Simulation summary

We ran DFT-HSE06 on InAlSbAs in P3m1 and found that its calculated energy band gap is 0.6 eV.

When GeSe in P63/mmc is calculated with rev-vdW-DF2, the E_f is -0.2 eV atom⁻¹. In the lab, GeSe (Pnma) shows a formation enthalpy of -50.3 kJ/mol (298.15 K).

When Ti2Al2WRu3 in P4mm is calculated with SevenNet-0 (machine-learned potential) (remark: without LO-TO splitting), the highest optical phonon frequency at Γ is 388 cm⁻¹.

When Lu2BiO2 in I4/mmm is calculated with DFT-HSE06, the volume per atom is 19 Å^3/atom.